DFT-r2SCAN gives Ba3Rh3CuIr2Sn6 (No. 22) an average distance d_avg from Cu to the 4 nearest atoms of 2.579 Å.
DFT-HSE06 gives CuAgZnSiS2Te2 (No. 5) an average distance d_avg from Cu to the 4 nearest atoms of 2.470 Å and an average distance d_avg from Ag to the 4 nearest atoms of 2.647 Å.
DFT-PBEsol predicts that Ag4CuNiAl2Te8 (No. 5) has an average distance d_avg from Cu to the 4 nearest atoms of 2.518 Å and an average distance d_avg from Ni to the 4 nearest atoms of 2.448 Å.
DFT-r2SCAN gives Ag2CuAu3I8 (No. 5) an average distance d_avg from Cu to the 4 nearest atoms of 2.587 Å and an average distance d_avg from Au to the 4 nearest atoms of 2.757 Å.